Calculated properties

We ran r²SCAN+rVV10 on Cr adatom on a free-standing 1H-WS<sub>2</sub> monolayer with two neighbouring V_S2 column vacancies, top and bottom S missing in each (landing site, 77 atoms in the sheet supercell) and found that its highest filled level relative to the vacuum (on the atom's side) is -5.45 eV and its lowest empty level relative to the vacuum (on the atom's side) is -4.61 eV. We ran HSE06+rVV10 on r²SCAN+rVV10 geometries on one Cu atom on free-standing monolayer 1H-MoS2 with O in place of both S atoms of one column (where it lands, in a periodic sheet of 81 atoms) and found that its highest filled level relative to the vacuum (on the atom's side) is -4.62 eV and its lowest empty level relative to the vacuum (on the atom's side) is -4.12 eV. When one Nb atom on free-standing monolayer 1H-MoS2 with two S vacancies, one in each face and as close as they can be (where it lands, in a periodic sheet of 79 atoms) is calculated with HSE06+rVV10 on r²SCAN+rVV10 geometries, the highest filled level relative to the vacuum (on the atom's side) is -5.45 eV and the lowest empty level relative to the vacuum (on the atom's side) is -4.32 eV. We ran r²SCAN+rVV10 on one In atom on free-standing monolayer 1H-MoS2 with three empty S columns about one ring (where it lands, in a periodic sheet of 75 atoms) and found that its highest filled level relative to the vacuum (on the atom's side) is -5.59 eV and its lowest empty level relative to the vacuum (on the atom's side) is -5.23 eV. We ran HSE06+rVV10 on r²SCAN+rVV10 geometries on one Ir atom on defective free-standing monolayer 1H-MoS<sub>2</sub> (a single V_S in the upper face) under 2% biaxial tension (at the site where it settles coming from above, 80 atoms per repeat unit of the sheet) and found that its highest filled level relative to the vacuum (on the atom's side) is -6.09 eV and its lowest empty level relative to the vacuum (on the atom's side) is -4.85 eV. When one Mo atom on defective free-standing monolayer 1H-MoS<sub>2</sub> (a single V_S in the upper face) under 4% biaxial tension (at the site where it settles coming from above, 80 atoms per repeat unit of the sheet) is calculated with HSE06+rVV10 on r²SCAN+rVV10 geometries, the highest filled level relative to the vacuum (on the atom's side) is -5.97 eV and the lowest empty level relative to the vacuum (on the atom's side) is -4.87 eV. We ran r²SCAN+rVV10 on Ru adatom on free-standing 1H-phase MoS<sub>2</sub> monolayer under 4% biaxial tension with a top-face and a bottom-face S vacancy placed as close as possible (landing site, 79 atoms in the sheet supercell) and found that its highest filled level relative to the vacuum (on the atom's side) is -5.76 eV and its lowest empty level relative to the vacuum (on the atom's side) is -5.25 eV. We ran HSE06+rVV10 on r²SCAN+rVV10 geometries on free-standing defect-free h-BN monolayer with one Mo adatom, at 2% biaxial tensile strain (landing site, 72 atoms in the sheet supercell) and found that its highest filled level relative to the vacuum (on the atom's side) is -4.47 eV and its lowest empty level relative to the vacuum (on the atom's side) is -1.79 eV. When one Re atom on free-standing monolayer 1T-PtSe2 with one Se vacancy in the upper face (where it lands from above, in a periodic sheet of 47 atoms) is calculated with r²SCAN+rVV10, the highest filled level relative to the vacuum (on the atom's side) is -5.79 eV and the lowest empty level relative to the vacuum (on the atom's side) is -4.23 eV. We ran r²SCAN+rVV10 on Sn adatom on a free-standing 1H-WSe<sub>2</sub> monolayer containing a single top-layer Se vacancy (at the site where it settles coming from above, 80 atoms per repeat unit of the sheet) and found that its highest filled level relative to the vacuum (on the atom's side) is -5.11 eV and its lowest empty level relative to the vacuum (on the atom's side) is -4.53 eV. We ran r²SCAN+rVV10 on single Sr atom on freestanding pristine monolayer 1T-SnS<sub>2</sub> (landing site, 48 atoms in the sheet supercell) and found that its highest filled level relative to the vacuum (on the atom's side) is -4.77 eV and its lowest empty level relative to the vacuum (on the atom's side) is -3.94 eV. We ran r²SCAN+rVV10 on one Nb atom on free-standing monolayer 1T-ZrS2 with one S vacancy in the upper face (where it lands from above, in a periodic sheet of 47 atoms) and found that its highest filled level relative to the vacuum (on the atom's side) is -5.35 eV and its lowest empty level relative to the vacuum (on the atom's side) is -4.76 eV. When 1T-ZrS<sub>2</sub> monolayer, free-standing, with one top-side S point vacancy and one In atom (at the site where it settles coming from above, 47 atoms per repeat unit of the sheet) is calculated with HSE06+rVV10 on r²SCAN+rVV10 geometries (remark: the spin state depends on the k-mesh), the highest filled level relative to the vacuum (on the atom's side) is -5.14 eV and the lowest empty level relative to the vacuum (on the atom's side) is -4.86 eV. When one Pt atom on free-standing monolayer 1H-MoS2 with one S vacancy in the upper face, at 2% biaxial tension (where it lands from above, in a periodic sheet of 80 atoms) is calculated with r²SCAN+rVV10, the highest filled level relative to the vacuum (on the atom's side) is -5.86 eV and the lowest empty level relative to the vacuum (on the atom's side) is -4.68 eV. We ran r²SCAN+rVV10 on one Cs atom on free-standing pristine monolayer 1H-WSe2 (where it lands, in a periodic sheet of 81 atoms) (remark: the spin state depends on the k-mesh) and found that its highest filled level relative to the vacuum (on the atom's side) is -2.55 eV and its lowest empty level relative to the vacuum (on the atom's side) is -2.49 eV. When free-standing monolayer 1H-WS2 with O in place of one S of the upper face (in a periodic sheet of 81 atoms) is calculated with r²SCAN+rVV10, the highest filled level relative to the vacuum (upper face) is -5.95 eV and the lowest empty level relative to the vacuum (upper face) is -4.04 eV.